1. CaAgScS3 (No. 11): HSE high-frequency dielectric constant 6.30, n 2.51, double refraction 0.124, reflectivity below the band gap 0.185, electronic polarizability volume 18.8 Å³ per formula unit
2. FeOSe (No. 14): r²SCAN centroid of the phonon DOS 209 cm^-1, Debye temperature from the first moment of the phonon density of states 400 K, largest gap in the vibrational density of states (VDOS) 20 cm^-1, vibrational energy at 0 K 38.8 meV atom⁻¹, gravimetric heat capacity at constant volume (298 K) 0.450 J/g·K
3. ZnBeS2 (No. 26), electron carriers: r2SCAN+SOC 300 K Seebeck coefficient when doped to 1e+18 carriers per cubic centimeter -490 μV/K, 300 K Seebeck coefficient when doped to 1e+19 carriers per cubic centimeter -297 μV/K, 300 K Seebeck coefficient when doped to 1e+20 carriers per cubic centimeter -128 μV/K, 300 K Seebeck coefficient when doped to 1e+21 carriers per cubic centimeter -51 μV/K
4. Ca2P2Se6 (R-3), at 600 K: r2SCAN+rVV10 phonon thermal conductivity along the a axis 1.6 W m-1 K-1, lattice thermal conductivity along the b axis 1.6 W m-1 K-1, LTC along the c-axis 0.40 W m-1 K-1
5. AgRhGeS4 (No. 74): r2SCAN+SOC (remark: The undoped crystal's own electrons and holes change the coefficient by 10 μV/K or more up to 10¹⁹ per cm³ at 900 K, and the second set's often at heavier doping and lower temperature too. Those values hang on the gap, and on giving electrons and holes the same relaxation time. r2SCAN usually makes a gap too narrow. HSE06 gives these bands a gap of 1.52 eV) thermoelectric power of the undoped crystal parallel to the a axis at 600 K -718 μV/K, thermoelectric power of the undoped crystal parallel to the a axis at 900 K -521 μV/K, intrinsic Sbb(600 K) -20 μV/K, intrinsic Sbb(900 K) -167 μV/K, intrinsic Seebeck coefficient along the c axis at 600 K -493 μV/K, intrinsic Seebeck coefficient along the c axis at 900 K -357 μV/K
6. KNaPrTaO5 (No. 129): r²SCAN wavenumber of the highest-lying longitudinal polar phonon 853 cm^-1
7. ThOs4As12 (No. 204), electron carriers: r2SCAN+SOC (remark: The undoped crystal's own electrons and holes change the coefficient by 10 μV/K or more up to 10¹⁹ per cm³ at 600 K and up to 10²⁰ at 900 K, and the second set's often at heavier doping and lower temperature too. Those values, of which some even have their sign reversed, hang on the gap, and on giving electrons and holes the same relaxation time. r2SCAN usually makes a gap too narrow. HSE06 gives these bands a gap of 0.65 eV) 900 K Seebeck coefficient when doped to 1e+18 carriers per cubic centimeter 185 μV/K, 900 K Seebeck coefficient when doped to 1e+19 carriers per cubic centimeter 1 μV/K, 900 K Seebeck coefficient when doped to 1e+20 carriers per cubic centimeter -373 μV/K, 900 K Seebeck coefficient when doped to 1e+21 carriers per cubic centimeter -206 μV/K
8. MgBeSi2As4 (No. 82): r²SCAN E_form -0.31 eV atom⁻¹
9. CaV2O5 (No. 59): r2SCAN+U dν/dP of the highest-wavenumber mode 0.2 cm-1/GPa, γi of the highest-frequency mode 0.02, minimum mode Grüneisen parameter for frequencies at or above 50 cm-1 0.02, bulk modulus 70 GPa
10. Ba2SnS4 (No. 14), electron carriers: r2SCAN+SOC peak thermoelectric power factor per relaxation time at 300 K 2.8 ×10¹⁰ W/(m K² s), peak thermoelectric power factor per relaxation time at 600 K 7.2 ×10¹⁰ W/(m K² s), peak thermoelectric power factor per relaxation time at 900 K 11 ×10¹⁰ W/(m K² s)
11. AuGeP (No. 5): r²SCAN (remark: signs depend on the cell's orientation) r41 -0.38 pm/V, r52 -0.30 pm/V
12. ZnSnAs2 (R3m), holes: r2SCAN+SOC (remark: The undoped crystal's own electrons and holes change the coefficient by 10 μV/K or more up to 10¹⁹ per cm³ at 300 K, up to 10²⁰ at 600 K and up to 10²⁰ at 900 K, and the second set's often at heavier doping and lower temperature too. Those values, of which some even have their sign reversed, hang on the gap, and on giving electrons and holes the same relaxation time. r2SCAN usually makes a gap too narrow. HSE06 gives these bands a gap of 0.04 eV) 600 K Seebeck coefficient when doped to 1e+18 carriers per cubic centimeter -91 μV/K, 600 K Seebeck coefficient when doped to 1e+19 carriers per cubic centimeter -58 μV/K, 600 K Seebeck coefficient when doped to 1e+20 carriers per cubic centimeter 124 μV/K, 600 K Seebeck coefficient when doped to 1e+21 carriers per cubic centimeter 56 μV/K
13. CaYO(BO3) (No. 62), for T = 600 K: r²SCAN phonon thermal conductivity along the a axis 1.9 W m-1 K-1, lattice thermal conductivity along the b axis 3.6 W m-1 K-1, LTC along the c-axis 2.4 W m-1 K-1
14. ordered Mg2Sn0.5Ge0.5 (No. 166): r2SCAN+SOC (remark: The undoped crystal's own electrons and holes change the coefficient by 10 μV/K or more up to 10¹⁹ per cm³ at 300 K, up to 10¹⁹ at 600 K and up to 10²⁰ at 900 K, and the second set's often at heavier doping and lower temperature too. Those values, of which some even have their sign reversed, hang on the gap, and on giving electrons and holes the same relaxation time. r2SCAN usually makes a gap too narrow. HSE06 gives these bands a gap of 0.13 eV) Seebeck coefficient at zero doping and T = 300 K -51 μV/K, Seebeck coefficient at zero doping and T = 600 K -60 μV/K, Seebeck coefficient at zero doping and T = 900 K -71 μV/K
15. arsenopyrite-type RuSbS, for T = 300 K: r²SCAN median phonon MFP for thermal transport 150 nm, median vg of heat-carrying phonons 3.3 km/s, κ-weighted median phonon relaxation time 43 ps
16. Nb3SBr7 (No. 156): r2SCAN+rVV10 maximum phonon wavenumber 439 cm^-1, highest long-wavelength LO phonon frequency ωLO 438 cm^-1, centroid of the phonon DOS 171 cm^-1, Debye temperature from the first moment of the phonon density of states 328 K, largest gap in the vibrational density of states (VDOS) 81 cm^-1, vibrational energy at 0 K 31.8 meV atom⁻¹